| Crystal | System | Method | Remark | Result |
|---|---|---|---|---|
| free-standing HfO₂ slab (parent phase: antipolar orthorhombic Pbca, orientation: (100), cation layers: 6) | hkl in the 10.0 × 5.2 × 5.0 Å cell setting, 1 H₂O/26 Å² adsorbed on each face | HSE06 on r²SCAN+rVV10 geometries | this method missed its lab check; sensitive to the arrangement of H; the k-mesh can miss a band edge | ionisation energy (from the bulk band edge, mean of both faces) 7.87 eV |
| free-standing Hf₀.₅Zr₀.₅O₂ slab (parent phase: tetragonal P42/nmc, orientation: (001), cation layers: 5) | 3.6 x 3.6 x 5.2 Å reference cell for hkl, interleaved Hf and Zr planes, uncovered surfaces | one-shot HSE06 on r²SCAN+rVV10 orbitals and geometries | this method missed its lab check; the k-mesh can miss a band edge | ionisation energy (from the bulk band edge, mean of both faces) 8.91 eV |
| free-standing ZrO₂ slab (parent phase: tetragonal P42/nmc, orientation: (112), cation layers: 16) | Miller indices referred to a 3.6 × 3.6 × 5.2 Å cell, clean surface | r²SCAN+rVV10 | not checked against measurements; the k-mesh can miss a band edge | ionisation energy (mean of both faces) 6.33 eV; electron affinity (mean of both faces) 2.42 eV; theoretical band gap (counting any surface states) 3.91 eV |
| a free-standing (001) film of 5 cation layers cut from brookite (Pbca) TiO2 | indexed on a 9.2 × 5.4 × 5.1 Å cell, bare | r²SCAN+rVV10 | the same calculation in HSE06 missed its lab check; the k-mesh can miss a band edge | ionisation energy (from the bulk band edge, mean of both faces) 7.48 eV |
| free-standing wz-ZnO(112̄0) (bulk space group P6_3mc, thickness of 6 cation layers) | pristine surface | r²SCAN+rVV10 | the same calculation in HSE06 missed its lab check; the k-mesh can miss a band edge | ionisation energy (from the bulk band edge, mean of both faces) 6.30 eV |